Calculations on a neutral Ne atom interacting with a neutral Lu atom in vacuum (in the lowest electronic state located) with scalar-relativistic r2SCAN yield a highest occupied orbital energy (0.6 Å apart) of -2.62 eV, a highest occupied orbital energy (0.7 Å apart) of -2.75 eV, a highest occupied orbital energy (0.8 Å apart) of -3.24 eV, a highest occupied orbital energy (0.9 Å apart) of -3.63 eV, a highest occupied orbital energy (1 Å apart) of -3.28 eV and a highest occupied orbital energy (1.1 Å apart) of -2.70 eV. Calculations on a neutral Al atom interacting with a neutral Y atom in vacuum (in the lowest electronic state located) with scalar-relativistic r2SCAN yield a highest occupied orbital energy (1.8 Å apart) of -3.20 eV, a highest occupied orbital energy (2 Å apart) of -3.64 eV, a highest occupied orbital energy (2.2 Å apart) of -3.38 eV and a highest occupied orbital energy (2.4 Å apart) of -3.82 eV. Calculations on a neutral Cd atom interacting with a neutral Sn atom in vacuum (in the lowest electronic state located) with scalar-relativistic r2SCAN yield a highest occupied orbital energy (0.8 Å apart) of -6.60 eV, a highest occupied orbital energy (0.9 Å apart) of -6.78 eV, a highest occupied orbital energy (1 Å apart) of -7.06 eV, a highest occupied orbital energy (1.1 Å apart) of -5.65 eV, a highest occupied orbital energy (1.2 Å apart) of -5.12 eV and a highest occupied orbital energy (1.3 Å apart) of -5.20 eV. With scalar-relativistic r2SCAN, we obtain for a neutral F atom interacting with a neutral Y atom in vacuum (in the lowest electronic state located) a highest occupied orbital energy (0.15 Å apart) of -4.81 eV, a highest occupied orbital energy (0.2 Å apart) of -4.58 eV, a highest occupied orbital energy (0.25 Å apart) of -3.94 eV, a highest occupied orbital energy (0.3 Å apart) of -4.94 eV, a highest occupied orbital energy (0.35 Å apart) of -5.13 eV and a highest occupied orbital energy (0.4 Å apart) of -5.06 eV. Calculations on an isolated pair of neutral Rb and In atoms (lowest electronic state found) with scalar-relativistic r2SCAN yield a highest occupied orbital energy (2.2 Å apart) of -2.76 eV, a highest occupied orbital energy (2.4 Å apart) of -2.66 eV, a highest occupied orbital energy (2.6 Å apart) of -2.57 eV, a highest occupied orbital energy (2.8 Å apart) of -2.48 eV and a highest occupied orbital energy (3 Å apart) of -2.74 eV. With scalar-relativistic r2SCAN, we obtain for a neutral Se atom interacting with a neutral Pb atom in vacuum (in the lowest electronic state located) a highest occupied orbital energy (0.8 Å apart) of -2.50 eV, a highest occupied orbital energy (0.9 Å apart) of -2.77 eV, a highest occupied orbital energy (1 Å apart) of -3.09 eV, a highest occupied orbital energy (1.1 Å apart) of -3.45 eV, a highest occupied orbital energy (1.2 Å apart) of -3.79 eV and a highest occupied orbital energy (1.3 Å apart) of -4.10 eV. With scalar-relativistic r2SCAN, we obtain for a neutral V atom interacting with a neutral Pd atom in vacuum (in the lowest electronic state located) a highest occupied orbital energy (0.6 Å apart) of -3.54 eV, a highest occupied orbital energy (0.7 Å apart) of -3.90 eV, a highest occupied orbital energy (0.8 Å apart) of -4.01 eV, a highest occupied orbital energy (0.9 Å apart) of -4.17 eV, a highest occupied orbital energy (1 Å apart) of -4.23 eV and a highest occupied orbital energy (1.1 Å apart) of -3.33 eV. Calculations on a neutral Kr atom interacting with a neutral Tc atom in vacuum (in the lowest electronic state located) with scalar-relativistic r2SCAN yield a highest occupied orbital energy (0.7 Å apart) of -4.93 eV, a highest occupied orbital energy (0.8 Å apart) of -5.24 eV, a highest occupied orbital energy (0.9 Å apart) of -5.09 eV, a highest occupied orbital energy (1 Å apart) of -4.58 eV, a highest occupied orbital energy (1.1 Å apart) of -4.87 eV and a highest occupied orbital energy (1.2 Å apart) of -4.55 eV. Calculations on an isolated pair of neutral Mn and Tc atoms (lowest electronic state found) with scalar-relativistic r2SCAN yield a highest occupied orbital energy (1.2 Å apart) of -3.08 eV, a highest occupied orbital energy (1.3 Å apart) of -2.90 eV, a highest occupied orbital energy (1.4 Å apart) of -3.01 eV, a highest occupied orbital energy (1.5 Å apart) of -3.27 eV, a highest occupied orbital energy (1.6 Å apart) of -3.45 eV and a highest occupied orbital energy (1.8 Å apart) of -3.36 eV. With scalar-relativistic r2SCAN, we obtain for a neutral Al atom interacting with a neutral Xe atom in vacuum (in the lowest electronic state located) a highest occupied orbital energy (3.25 Å apart) of -3.15 eV and a highest occupied orbital energy (3.5 Å apart) of -3.21 eV. With scalar-relativistic r2SCAN, we obtain for an isolated pair of neutral F and Fe atoms (lowest electronic state found) a highest occupied orbital energy (0.4 Å apart) of -5.05 eV, a highest occupied orbital energy (0.45 Å apart) of -4.90 eV, a highest occupied orbital energy (0.5 Å apart) of -4.93 eV, a highest occupied orbital energy (0.6 Å apart) of -4.89 eV, a highest occupied orbital energy (0.7 Å apart) of -4.71 eV and a highest occupied orbital energy (0.8 Å apart) of -4.42 eV. Calculations on a neutral Be atom interacting with a neutral Y atom in vacuum (in the lowest electronic state located) with scalar-relativistic r2SCAN yield a highest occupied orbital energy (0.1 Å apart) of -4.14 eV, a highest occupied orbital energy (0.125 Å apart) of -4.14 eV, a highest occupied orbital energy (0.15 Å apart) of -4.15 eV, a highest occupied orbital energy (0.2 Å apart) of -4.23 eV, a highest occupied orbital energy (0.25 Å apart) of -4.31 eV and a highest occupied orbital energy (0.3 Å apart) of -3.75 eV. With scalar-relativistic r2SCAN, we obtain for a neutral Na atom interacting with a neutral Mn atom in vacuum (in the lowest electronic state located) a highest occupied orbital energy (1 Å apart) of -2.40 eV, a highest occupied orbital energy (1.1 Å apart) of -2.21 eV, a highest occupied orbital energy (1.2 Å apart) of -2.98 eV, a highest occupied orbital energy (1.3 Å apart) of -2.87 eV, a highest occupied orbital energy (1.4 Å apart) of -2.83 eV and a highest occupied orbital energy (1.5 Å apart) of -2.84 eV. With scalar-relativistic r2SCAN, we obtain for a neutral B atom interacting with a neutral Ne atom in vacuum (in the lowest electronic state located) a highest occupied orbital energy (0.25 Å apart) of -5.23 eV, a highest occupied orbital energy (0.3 Å apart) of -5.16 eV, a highest occupied orbital energy (0.35 Å apart) of -3.81 eV, a highest occupied orbital energy (0.4 Å apart) of -2.88 eV, a highest occupied orbital energy (0.45 Å apart) of -2.75 eV and a highest occupied orbital energy (0.5 Å apart) of -2.69 eV. With scalar-relativistic r2SCAN, we obtain for a neutral Co atom interacting with a neutral Zr atom in vacuum (in the lowest electronic state located) a highest occupied orbital energy (0.25 Å apart) of -4.46 eV, a highest occupied orbital energy (0.3 Å apart) of -4.55 eV, a highest occupied orbital energy (0.35 Å apart) of -5.42 eV, a highest occupied orbital energy (0.4 Å apart) of -6.42 eV, a highest occupied orbital energy (0.45 Å apart) of -4.79 eV and a highest occupied orbital energy (0.5 Å apart) of -3.22 eV. Calculations on a neutral V atom interacting with a neutral Zr atom in vacuum (in the lowest electronic state located) with scalar-relativistic r2SCAN yield a highest occupied orbital energy (2 Å apart) of -3.52 eV. With scalar-relativistic r2SCAN, we obtain for a neutral Al atom interacting with a neutral In atom in vacuum (in the lowest electronic state located) a highest occupied orbital energy (1.8 Å apart) of -5.15 eV, a highest occupied orbital energy (2 Å apart) of -4.85 eV, a highest occupied orbital energy (2.2 Å apart) of -4.58 eV and a highest occupied orbital energy (2.4 Å apart) of -4.36 eV. Calculations on a neutral He atom interacting with a neutral Se atom in vacuum (in the lowest electronic state located) with scalar-relativistic r2SCAN yield a highest occupied orbital energy (0.7 Å apart) of -7.33 eV, a highest occupied orbital energy (0.8 Å apart) of -7.13 eV, a highest occupied orbital energy (0.9 Å apart) of -6.96 eV, a highest occupied orbital energy (1 Å apart) of -6.80 eV, a highest occupied orbital energy (1.1 Å apart) of -6.66 eV and a highest occupied orbital energy (1.2 Å apart) of -6.55 eV. Calculations on a neutral Te atom interacting with a neutral W atom in vacuum (in the lowest electronic state located) with scalar-relativistic r2SCAN yield a highest occupied orbital energy (0.9 Å apart) of -4.71 eV, a highest occupied orbital energy (1 Å apart) of -4.80 eV, a highest occupied orbital energy (1.1 Å apart) of -4.87 eV, a highest occupied orbital energy (1.2 Å apart) of -4.90 eV, a highest occupied orbital energy (1.3 Å apart) of -4.42 eV and a highest occupied orbital energy (1.4 Å apart) of -4.45 eV. Calculations on a neutral Zn atom interacting with a neutral La atom in vacuum (in the lowest electronic state located) with scalar-relativistic r2SCAN yield a highest occupied orbital energy (1.3 Å apart) of -3.21 eV, a highest occupied orbital energy (1.4 Å apart) of -3.18 eV, a highest occupied orbital energy (1.5 Å apart) of -3.10 eV, a highest occupied orbital energy (1.6 Å apart) of -2.99 eV, a highest occupied orbital energy (1.8 Å apart) of -2.75 eV and a highest occupied orbital energy (2 Å apart) of -3.21 eV. Calculations on a neutral Tc atom interacting with a neutral Ag atom in vacuum (in the lowest electronic state located) with scalar-relativistic r2SCAN yield a highest occupied orbital energy (1.4 Å apart) of -3.75 eV, a highest occupied orbital energy (1.5 Å apart) of -4.19 eV, a highest occupied orbital energy (1.6 Å apart) of -4.15 eV, a highest occupied orbital energy (1.8 Å apart) of -3.30 eV, a highest occupied orbital energy (2 Å apart) of -3.28 eV and a highest occupied orbital energy (2.2 Å apart) of -3.29 eV. With scalar-relativistic r2SCAN, we obtain for an isolated pair of neutral P and Ru atoms (lowest electronic state found) a highest occupied orbital energy (1.1 Å apart) of -3.25 eV, a highest occupied orbital energy (1.2 Å apart) of -3.69 eV, a highest occupied orbital energy (1.3 Å apart) of -4.02 eV, a highest occupied orbital energy (1.4 Å apart) of -4.06 eV, a highest occupied orbital energy (1.5 Å apart) of -3.91 eV and a highest occupied orbital energy (1.6 Å apart) of -3.85 eV. Calculations on an isolated pair of neutral Rb and Xe atoms (lowest electronic state found) with scalar-relativistic r2SCAN yield a highest occupied orbital energy (0.3 Å apart) of -3.75 eV, a highest occupied orbital energy (0.35 Å apart) of -2.85 eV, a highest occupied orbital energy (0.4 Å apart) of -3.11 eV, a highest occupied orbital energy (0.45 Å apart) of -3.86 eV, a highest occupied orbital energy (0.5 Å apart) of -4.42 eV and a highest occupied orbital energy (0.6 Å apart) of -4.34 eV. Calculations on a neutral B atom interacting with a neutral As atom in vacuum (in the lowest electronic state located) with scalar-relativistic r2SCAN yield a highest occupied orbital energy (1.4 Å apart) of -6.98 eV, a highest occupied orbital energy (1.5 Å apart) of -6.71 eV and a highest occupied orbital energy (1.6 Å apart) of -6.44 eV.